| crystal | system | theory | remark | result |
|---|---|---|---|---|
| P21/c monoclinic phase of ZrO2 with Sc dopants at 6.25% of cation sites and charge-neutralizing O vacancies at 1.56% of sites | in-plane lattice fixed to the polar phase's (001) plane at -2% biaxial strain, most stable orientation of this phase, one Zr30Sc2O63 special quasirandom structure | r2SCAN+rVV10 | - | mean Bader charge on Sc atoms 2.10 e; mean Bader charge on Zr atoms 2.67 e; mean Bader charge on O atoms -1.34 e |
| P42/nmc tetragonal HfO2, Sc on 12.5% of cation sites, compensating O vacancies on 3.12% of O sites | in-plane lattice fixed to the polar phase's (111) plane at +2% biaxial strain, most stable orientation of this phase, one Hf28Sc4O62 special quasirandom structure | r2SCAN+rVV10 | the tetragonal cell is distorted, and is tetragonal only on average | mean Bader charge on Sc atoms 2.12 e; mean Bader charge on Hf atoms 2.73 e; mean Bader charge on O atoms -1.37 e |
| P21/c monoclinic phase of HfO2 with Sc dopants at 6.25% of cation sites and charge-neutralizing O vacancies at 1.56% of sites | in-plane lattice fixed to the polar phase's (001) plane at -3% biaxial strain, most stable orientation of this phase, one Hf30Sc2O63 special quasirandom structure | r2SCAN+rVV10 | - | mean Bader charge on Sc atoms 2.10 e; mean Bader charge on Hf atoms 2.71 e; mean Bader charge on O atoms -1.36 e |
| tetragonal (P42/nmc) ZrO2 with Sc on 9.38% of the cation sites and V on 9.38% of the cation sites | stress-free, one quasi-random Zr26Sc3V3O64 cell | r2SCAN+rVV10 | - | mean Bader charge on Sc atoms 2.14 e; mean Bader charge on Zr atoms 2.69 e; mean Bader charge on V atoms 2.32 e; mean Bader charge on O atoms -1.30 e |
| P21/c monoclinic phase of Hf0.5Zr0.5O2 with Sc dopants at 6.25% of cation sites and charge-neutralizing O vacancies at 1.56% of sites | in-plane lattice fixed to the polar phase's (111) plane at 0% biaxial strain, most stable orientation of this phase, one Hf15Zr15Sc2O63 special quasirandom structure | r2SCAN+rVV10 | the monoclinic phase is strongly distorted | mean Bader charge on Sc atoms 2.12 e; mean Bader charge on Hf atoms 2.73 e; mean Bader charge on Zr atoms 2.69 e; mean Bader charge on O atoms -1.36 e |
| antipolar orthorhombic (Pbca) HfO2 with Sc on 6.25% of cation sites, compensating vacancies on 1.56% and uncompensated vacancies on 1.56% of O sites | cell and ions relaxed to zero stress, single Hf30Sc2O62 SQS cell | r2SCAN+rVV10 | - | mean Bader charge on Sc atoms 2.08 e; mean Bader charge on Hf atoms 2.69 e; mean Bader charge on O atoms -1.37 e |
| baddeleyite-type (P21/c) HfO2 with Sc substituting 6.25% of the cations, dopant-compensating vacancies on 1.56% of the O sites and additional uncompensated vacancies on 3.12% of the O sites | cell and ions relaxed to zero stress, single Hf30Sc2O61 SQS cell | r2SCAN+rVV10 | - | mean Bader charge on Sc atoms 2.11 e; mean Bader charge on Hf atoms 2.63 e; mean Bader charge on O atoms -1.36 e |
| monoclinic HfO2 of space group P21/c doped with Sc at a 3.12% cation-site fraction and F at a 1.56% anion-site fraction | cell and ions relaxed to zero stress, single Hf31ScO63F SQS cell | r2SCAN+rVV10 | - | mean Bader charge on Sc atoms 2.14 e; mean Bader charge on Hf atoms 2.72 e; mean Bader charge on O atoms -1.36 e; mean Bader charge on F atoms -0.81 e |
| (Sc, Mo) co-doped monoclinic ZrO2 (P21/c) with 6.25% Sc and 3.12% Mo on the cation sites | cell and ions relaxed to zero stress, single Zr29Sc2MoO64 SQS cell | r2SCAN+rVV10 | - | mean Bader charge on Sc atoms 2.12 e; mean Bader charge on Zr atoms 2.68 e; mean Bader charge on Mo atoms 2.85 e; mean Bader charge on O atoms -1.33 e |
| monoclinic (P21/c) Hf0.5Zr0.5O2 with Sc on 12.5% of the cation sites and Ta on 12.5% of the cation sites | stress-free, one quasi-random Hf12Zr12Sc4Ta4O64 cell | r2SCAN+rVV10 | - | mean Bader charge on Sc atoms 2.12 e; mean Bader charge on Hf atoms 2.72 e; mean Bader charge on Zr atoms 2.68 e; mean Bader charge on Ta atoms 3.04 e; mean Bader charge on O atoms -1.33 e |
| tetragonal (P42/nmc) HfO2 co-doped with 6.25 at.% Sc and 3.12 at.% W (cation basis) | cell and ions relaxed to zero stress, single Hf29Sc2WO64 SQS cell | r2SCAN+rVV10 | - | mean Bader charge on Sc atoms 2.14 e; mean Bader charge on Hf atoms 2.74 e; mean Bader charge on W atoms 3.09 e; mean Bader charge on O atoms -1.36 e |
| antipolar orthorhombic (Pbca) HfO2 co-doped with 12.5 cat.% Sc and 12.5 cat.% Nb | cell and ions relaxed to zero stress, single Hf24Sc4Nb4O64 SQS cell | r2SCAN+rVV10 | - | mean Bader charge on Sc atoms 2.13 e; mean Bader charge on Hf atoms 2.73 e; mean Bader charge on Nb atoms 2.88 e; mean Bader charge on O atoms -1.34 e |
| P42/nmc tetragonal Hf0.5Zr0.5O2, Sc on 12.5% of cation sites, compensating O vacancies on 3.12% of O sites | in-plane lattice fixed to the polar phase's (001) plane at 0% biaxial strain, most stable orientation of this phase, one Hf14Zr14Sc4O62 special quasirandom structure | r2SCAN+rVV10 | - | mean Bader charge on Sc atoms 2.12 e; mean Bader charge on Hf atoms 2.73 e; mean Bader charge on Zr atoms 2.69 e; mean Bader charge on O atoms -1.36 e |
| baddeleyite-type (P21/c) Hf0.5Zr0.5O2 with Sc substituting 6.25% of the cations, dopant-compensating vacancies on 1.56% of the O sites and additional uncompensated vacancies on 3.12% of the O sites | cell and ions relaxed to zero stress, single Hf15Zr15Sc2O61 SQS cell | r2SCAN+rVV10 | - | mean Bader charge on Sc atoms 2.08 e; mean Bader charge on Hf atoms 2.61 e; mean Bader charge on Zr atoms 2.62 e; mean Bader charge on O atoms -1.35 e |
| nonpolar Pbcn phase of HfO2 with 6.25% cation-site Sc and 3.12% anion-site F substitution | cell and ions relaxed to zero stress, single Hf30Sc2O62F2 SQS cell | r2SCAN+rVV10 | - | mean Bader charge on Sc atoms 2.15 e; mean Bader charge on Hf atoms 2.74 e; mean Bader charge on O atoms -1.37 e; mean Bader charge on F atoms -0.82 e |
| antipolar orthorhombic (Pbca) ZrO2 with Sc on 12.5% of the cation sites and Nb on 12.5% of the cation sites | stress-free, one quasi-random Zr24Sc4Nb4O64 cell | r2SCAN+rVV10 | - | mean Bader charge on Sc atoms 2.13 e; mean Bader charge on Zr atoms 2.69 e; mean Bader charge on Nb atoms 2.88 e; mean Bader charge on O atoms -1.32 e |